First-principles data

| crystal | space group | method | strongest infrared line wavenumber [cm-1] | IR intensity of the most intense mode [km/mol] | total infrared absorption intensity [km/mol] | highest polar LO phonon frequency [cm-1] |
|---|---|---|---|---|---|---|
| triclinic SnV$_3$O$_8$ | P1 | PBEsol+U | 501 | 1955 | 17080 | 775 |
| NaH6TeO6F | R3 | r2SCAN+rVV10 and r2SCAN | 2656 | 9244 | 20818 | 3365 |
| rhombohedral K$_3$Ag$_3$As$_2$ | R$\bar{3}$m | r2SCAN+rVV10 and r2SCAN | 189 | 309 | 765 | 252 |
| monoclinic Ni(VO)$_2$(PO$_4$)$_2$ | P2$_1$/c | r2SCAN+U and HSE06 | 792 | 3594 | 16857 | 1212 |
| Pb2NbO2(SeO3)2Cl | P21 | r2SCAN | 561 | 1716 | 12737 | 922 |
| trigonal Cs$_3$Bi$_2$Cl$_9$ | P$\bar{3}$m1 | r2SCAN+rVV10 and r2SCAN | 189 | 1327 | 2663 | 290 |
| monoclinic Ba$_3$P$_3$N$_7$ | P2/c | r2SCAN | 880 | 3032 | 15852 | 1150 |
| monoclinic Na$_2$Mn$_2$S$_3$ | C2/c | r2SCAN and HSE06 | 285 | 403 | 1598 | 356 |
| PBr7 | Pnma | r2SCAN+rVV10 and r2SCAN | 477 | 155 | 1024 | 483 |
| triclinic Ba$_6$Mg$_{11}$F$_{34}$ | P$\bar{1}$ | r2SCAN | 423 | 1036 | 12822 | 586 |
| orthorhombic TbScO$_3$ | Pnma | r2SCAN | 345 | 678 | 5143 | 693 |
| monoclinic Li$_2$TiO$_3$ | - | r2SCAN | 255 | 1977 | 6410 | 773 |
| monoclinic Mg$_3$MoN$_4$ | C2/m | r2SCAN | 669 | 1656 | 8821 | 916 |
| CaCd2As2 | P-3m1 | r2SCAN | 166 | 1116 | 1720 | 217 |
| Ba2CdTe3 | Pnma | r2SCAN+rVV10 and r2SCAN | 97 | 177 | 848 | 162 |
| orthorhombic Na$_2$(NH$_3$)$_3$BC$_3$N$_3$ | Cmc2$_1$ | r2SCAN+rVV10 and r2SCAN | 2085 | 1733 | 6719 | 3554 |